DFT results

Q: What does MACE-MPA-0 (machine-learned potential) give for AuBa2N (space group Cmcm) (-2% (001) biaxial strain)?
A: The energy relative to the unstrained structure is 5.015 meV atom⁻¹ and the avg. in-plane stress (+ = tension) is -1.448 GPa.